DFT results

AgSnSe2 (space group R-3m), In substituting for Sn, 1 in 7 by PBEsol -> energy of substitution -0.14 eV
AsSbSe3 (space group Pnma, No. 62), substitutional Sn impurity at the Sb site (Sn_Sb), 1 of 8 replaced by optB86b-vdW (remark: doubtful: it includes the strain energy of another functional's geometry) -> energy of substitution 0.03 eV
PdSe2 (space group Pa-3), P substituting for Se, 1 in 16 by SevenNet-l3i5 (machine-learned potential) -> energy of substitution -0.19 eV
TaAsCl (space group P-6m2, No. 187), substitutional Se impurity at the Cl site (Se_Cl), 1 of 8 replaced by LDA (remark: doubtful: it includes the strain energy of another functional's geometry) -> energy of substitution 0.26 eV